DFT results

We ran LDA on TiVO4 (Cmmm) and found that its DOS within ~0.2 eV of EF is 0.477 states/eV per atom, its near-EF spin polarization is 81.17 % and its highest spin moment of any atom is 0.674 Bohr magnetons.
We ran PBEsol on a (010) slab of Pd7Se2 (P2_1/c) (10.7 Å thick film) and found that its DOS within ~0.2 eV of EF is 0.605 states/eV per atom.
When α-lanthanum dicarbide is calculated with LDA, the DOS within ~0.2 eV of EF is 0.350 states/eV per atom and the mean Fermi velocity ⟨vF⟩ is 7.149 10⁵ m/s.
We ran PBE on a (110) slab of LiRuGa2 (Fm-3m) (8.6 Å thick film) and found that its DOS within ~0.2 eV of EF is 0.389 states/eV per atom.
When TiTa (Cmmm) is calculated with PBEsol, the DOS within ~0.2 eV of EF is 1.807 states/eV per atom and the mean Fermi velocity ⟨vF⟩ is 3.482 10⁵ m/s.
We ran PBEsol on a (100) slab of GaAl2N2As (I-4m2) (5.1 Å thick film) and found that its DOS within ~0.2 eV of EF is 0.146 states/eV per atom.
We ran r2SCAN on NiAs-type CrSb (P63/mmc) and found that its DOS within ~0.2 eV of EF is 0.427 states/eV per atom, its mean Fermi velocity ⟨vF⟩ is 4.792 10⁵ m/s and its highest spin moment of any atom is 3.203 Bohr magnetons. Experimentally, it has an ordered moment of 2.7 μB (for Cr, 298 K, neutron diffraction).
We ran r2SCAN+rVV10 on a (001) slab of K2NiF4-type Sr2VO4 (18.8 Å thick film) and found that its DOS within ~0.2 eV of EF is 0.313 states/eV per atom, its near-EF spin polarization is 96.51 % and its highest spin moment of any atom is 0.805 Bohr magnetons.
When a (010) slab of WVO4 (Cmmm) (10.1 Å thick film) is calculated with LDA, the DOS within ~0.2 eV of EF is 0.555 states/eV per atom.
We ran PBE on titanium aluminide (TiAl) (P-6m2) and found that its DOS within ~0.2 eV of EF is 1.285 states/eV per atom and its mean Fermi velocity ⟨vF⟩ is 2.898 10⁵ m/s.
When LaAgSb2 (P4/nmm) is calculated with r2SCAN (remark: doubtful), the DOS within ~0.2 eV of EF is 0.228 states/eV per atom.
When a (10-10) slab of MnNbP2 (P-3m1) (8.6 Å thick film) is calculated with PBE, the DOS within ~0.2 eV of EF is 0.671 states/eV per atom, the near-EF spin polarization is -31.53 % and the highest spin moment of any atom is 2.895 Bohr magnetons.
We ran LDA on copper(II) oxide (CuO) (P6_3mc) and found that its DOS within ~0.2 eV of EF is 1.055 states/eV per atom and its mean Fermi velocity ⟨vF⟩ is 2.401 10⁵ m/s.
When a (0001) slab of Tl3Pb (P6_3/mmc) (8.4 Å thick film) is calculated with rev-vdW-DF2 (remark: doubtful), the DOS within ~0.2 eV of EF is 0.415 states/eV per atom.
When a (100) slab of WMoSi4 (C2/m) (15.6 Å thick film) is calculated with AM05, the DOS within ~0.2 eV of EF is 0.293 states/eV per atom.
We ran PBEsol on CrPAs (C2/m) and found that its DOS within ~0.2 eV of EF is 0.266 states/eV per atom.
When the (11-20) surface of MnCo (P-6m2) (7.3 Å film) is calculated with WC (remark: doubtful), the DOS within ~0.2 eV of EF is 1.990 states/eV per atom.
We ran r2SCAN on the (10-10) surface of VTaC2 (R-3m) (4.4 Å film) and found that its DOS within ~0.2 eV of EF is 0.486 states/eV per atom.
We ran PBE on a (001) slab of CoNiAl2 (P2_1) (4.6 Å thick film) and found that its DOS within ~0.2 eV of EF is 0.750 states/eV per atom.
We ran optB88-vdW on a sheet of MoReS4 (C2/m) (1 layer) and found that its DOS within ~0.2 eV of EF is 0.569 states/eV per atom.
We ran PBE+D3(BJ) on a sheet of Zr2SSe2Te (Pm) (1-layer slab) (remark: doubtful) and found that its DOS within ~0.2 eV of EF is 0.129 states/eV per atom.
We ran PBE on SnGe2 (Imm2) (remark: doubtful) and found that its DOS within ~0.2 eV of EF is 0.058 states/eV per atom.
When HfTiN2 (Pmmn) is calculated with PBEsol, the DOS within ~0.2 eV of EF is 0.367 states/eV per atom.
We ran PBEsol on RhNiAl2 (P4/mmm) and found that its DOS within ~0.2 eV of EF is 0.414 states/eV per atom and its mean Fermi velocity ⟨vF⟩ is 4.838 10⁵ m/s.